crystal & space group & functional & volume [Å3/atom] \\
\hline
AlGa$_{4}$N$_{2}$As$_{3}$ & R3m & HSE06 hybrid DFT & 17.7 \\